DFT results

Si<sub>C</sub> in CHf<sub>2</sub>Pb [No. 194] (1/8 substitution) was studied in DFT (PBEsol), where its substitutional energy equals 2.40 eV.
Ga<sub>Sn</sub> in GeS<sub>2</sub>Se<sub>2</sub>Sn [No. 11] (1/4 substitution) was studied in MACE-MPA-0 (machine-learned potential) (remark: doubtful: it includes the strain energy of another functional's geometry), where its substitutional energy equals 0.02 eV.
Nb<sub>Ta</sub> (15-fold site) in mu-Ni<sub>6</sub>Ta<sub>7</sub> (1/28 substitution) was studied in BEEF-vdW (remark: doubtful: it includes the strain energy of another functional's geometry), where its substitutional energy equals 0.08 eV.
Bi substituting for Te in Au3NbTe4 [P-43m] (1 in 16) was studied in DFT (r2SCAN) (remark: doubtful), where its substitutional energy equals 1.17 eV.
Within hybrid DFT (HSE06), Nb<sub>Si</sub> in Mn5Si3-type Si<sub>3</sub>Y<sub>5</sub> (1/12 substitution) is found to have a substitutional energy of 4.04 eV.
Cd<sub>Mg</sub> in Al<sub>3</sub>Ca<sub>2</sub>MgPt<sub>4</sub> [No. 115] (1/4 substitution) was studied in rMS-RPBEl (remark: doubtful: it includes the strain energy of another functional's geometry), where its substitutional energy equals 0.70 eV.
Bi<sub>Ta</sub> in S<sub>8</sub>Ta<sub>2</sub>VW [No. 187] (1/6 substitution) was studied in SevenNet-0 (machine-learned potential) (remark: doubtful: it includes the strain energy of another functional's geometry), where its substitutional energy equals 4.30 eV.
Within DFT (PBEsol), H<sub>O</sub> (site 1 of 2) in O<sub>2</sub>Si [No. 182] (1/24 substitution) is found to have a substitutional energy of 6.64 eV.
Bi<sub>Pt</sub> in PtS<sub>6</sub>Zr<sub>2</sub> [No. 164] (1/4 substitution) was studied in HSE06+D3(BJ) (remark: doubtful: it includes the strain energy of another functional's geometry), where its substitutional energy equals 1.57 eV.
Within PET-OMat-S (machine-learned potential), Zn<sub>Al</sub> in Al<sub>2</sub>C [No. 194] (1/36 substitution) is found to have a substitutional energy of 1.14 eV.
Within DFT (r2SCAN), Rh substituting for Pt in Ba4PtO6 [R-3c] (1 in 4) is found to have a substitutional energy of -0.14 eV.
Pd<sub>Au</sub> (8-fold site) in Au<sub>3</sub>NbZr<sub>4</sub> [No. 123] (1/12 substitution) was studied in PET-MAD-S 1.6 (machine-learned potential), where its substitutional energy equals -0.16 eV.